{"compound": "BiSbSe2Te", "space_group": "R3m", "system": "sheet, 1 layer", "method": "DFT (LDA)", "formation energy [eV per atom]": -0.18}
{"compound": "NbRhNi₂", "space_group": "Pmmn", "method": "DFT (LDA)", "remark": "doubtful: it includes the strain energy of another functional's geometry", "formation energy [eV per atom]": -0.38}
{"compound": "Mg₂Hf₃ZrIn₂", "space_group": "Fmmm", "method": "MS0", "density of states within about 0.4 eV of the Fermi level [states/eV per atom]": 0.788}
{"compound": "HfZrS₂Te₂", "system": "sheet", "method": "HISS", "calculated widest gap near the Fermi level [eV]": 0.763, "calculated gap between filled and empty levels [eV]": 0.763}
{"compound": "ordered Cd₀.₈Zn₀.₂S (112̄0) surface", "space_group": "R3m", "system": "d_slab = 6.1 Å", "method": "DFT-HSE06", "calculated band gap [eV]": 2.82}
{"compound": "LaPd₄Se₂", "space_group": "P4₂/mnm", "system": "Te_Se center, 1 out of 8", "method": "optB88-vdW", "density of states within about 0.4 eV of the Fermi level [states/eV per atom]": 0.495}
{"compound": "Cd₃HgSeTe₃", "space_group": "P1", "method": "DFT-r2SCAN", "lattice constant a [Å]": 4.578, "lattice constant b [Å]": 7.900, "lattice constant c [Å]": 7.911}
{"compound": "HfZrTiTe6", "space_group": "P3m1", "system": "Ta substituting for Hf, 1 in 4", "method": "r2SCAN+SOC", "density of states within about 0.4 eV of the Fermi level [states/eV per atom]": 0.393}
{"compound": "WMoSeTe₃", "space_group": "Pmn2₁", "method": "SCAN", "mean electron effective mass [electron masses]": 0.56}
{"compound": "Pd₃AuSn₂Sb₆", "space_group": "R3̄", "method": "N12", "density of states within about 0.4 eV of the Fermi level [states/eV per atom]": 0.475}
{"compound": "V₅Pd", "space_group": "Cmmm", "method": "DFT-r2SCAN", "volume [Å³ per atom]": 13.5}
{"compound": "La₂Ni₂SbP", "space_group": "P6̄m2", "system": "Cu_Ni center (next to 3 Sb), 1 out of 8", "method": "DFT-HSE06", "remark": "doubtful: it includes the strain energy of another functional's geometry", "substitution energy [eV]": 0.36}
{"compound": "RuFeRhGa (110) surface", "space_group": "F4̄3m", "system": "d_slab = 6.3 Å", "method": "DFT-HSE06", "calculated band gap [eV]": 0.00}
{"compound": "LiLuS₂", "space_group": "I4₁/amd", "method": "optB88-vdW", "calculated band gap [eV]": 1.87}
{"compound": "Cd2HgZnTe4", "space_group": "Pm", "method": "DSH", "calculated widest gap near the Fermi level [eV]": 1.432, "calculated gap between filled and empty levels [eV]": 1.432}
{"compound": "NaH₂S₂O₄", "space_group": "C2", "system": "Br_S center (3-fold site), 1 out of 8", "method": "r2SCAN+D3(BJ)", "net spin moment of the cell [μB]": 1, "largest spin moment on one atom [μB]": 0.322}
{"compound": "Cu₄Zn₃Al₂ (101̄0) surface", "space_group": "P3̄m1", "system": "d_slab = 7.2 Å", "method": "DFT-PBEsol", "remark": "doubtful: the cells may differ in a second way, such as a distortion that only some of them made, so their differences needn't come from the stated change", "density of states within about 0.2 eV of the Fermi level [states/eV per atom]": 0.284}
{"compound": "Mg₂CdZnO₄", "space_group": "I4̄2m", "system": "Bi_Cd center, 1 out of 8", "method": "DFT-r2SCAN", "calculated widest gap near the Fermi level [eV]": 1.771, "calculated gap between filled and empty levels [eV]": 0.000}
{"compound": "wolframite-type ScTaO₄", "system": "H_O center (next to 2 Sc and 1 Ta), 1 out of 16", "method": "DFT-PBEsol", "net spin moment of the cell [μB]": 1}
{"compound": "Rh5Pt", "space_group": "P4/mmm", "system": "(110) surface, 7.6 Å film", "method": "PET-OMAD-S (machine-learned potential)", "surface energy [J/m²]": 2.54}
{"compound": "GdNbO4", "space_group": "C2/c", "system": "(010) surface, 16.5 Å film", "method": "DFT-r2SCAN", "net magnetic moment [μB per atom]": 1.17}
{"compound": "CoCuInBi (010) surface", "space_group": "Pmc2₁", "system": "d_slab = 11.0 Å", "method": "vdW-DF2", "density of states within about 0.2 eV of the Fermi level [states/eV per atom]": 0.760}
{"compound": "NbVI₆", "space_group": "P3̄1m", "system": "Hᵢ[0] center, periodic cell with 24 atoms", "method": "PBE0", "remark": "doubtful", "calculated widest gap near the Fermi level [eV]": 1.706, "calculated gap between filled and empty levels [eV]": 1.706}
{"compound": "HfPt₂O₆", "space_group": "P3̄1m", "method": "HISS", "remark": "doubtful", "hole mass (harmonic mean over directions) [m_e]": 1.919}
{"compound": "Ca4Ru4B3C", "space_group": "I4mm", "method": "DFT-r2SCAN", "volume [Å³ per atom]": 21.0}
{"compound": "Au₄FBr₃", "space_group": "Cmm2", "system": "Pt_Au center (next to 2 Br), 1 out of 16", "method": "HSE06+D3(BJ)", "remark": "doubtful", "net spin moment of the cell [μB]": 0.000, "largest spin moment on one atom [μB]": 0.043}
{"compound": "TiIrGe", "space_group": "Pnma", "method": "DFT-r2SCAN", "volume [Å³ per atom]": 15.2}
{"compound": "Ta₆W₅Al", "space_group": "C2/m", "system": "Cr_W center (site 3 of 3), 1 out of 10", "method": "DFT-r2SCAN", "density of states within about 0.4 eV of the Fermi level [states/eV per atom]": 0.676}
{"compound": "MgZn2Te3", "space_group": "Cc", "system": "(010) surface, 13.2 Å film", "method": "DFT-HSE06", "mean distance to the nearest neighbour [Å]": 2.652, "distance between the film's outermost nuclei [Å]": 11.45, "shortest distance between two atoms [Å]": 2.588}
{"compound": "Pd₂PtAl", "space_group": "P4/mmm", "method": "MACE-MPA-0 (machine-learned potential)", "volume [Å³ per atom]": 15.1}
{"compound": "gamma-TeO₂", "system": "P_O center (next to 1 Te), doped with 12.5% phosphorus", "method": "DD-RSH-CAM", "calculated gap between filled and empty levels [eV]": 2.058, "net spin moment of the cell [μB]": 1, "largest spin moment on one atom [μB]": 0.562}
{"compound": "Hf₄MoPd", "space_group": "P4/mmm", "method": "DFT-PBEsol", "bulk modulus [GPa]": 144}